DFT results

In5GaAs6 (P-4m2) by AM05 (remark: doubtful: it includes the strain energy of another functional's geometry) → energy of formation -0.22 eV/atom
MgSn8 (I4/mmm), on the lattice of MgIn8 by DFT-r2SCAN (remark: without LO-TO splitting) → top optical phonon 176 cm-1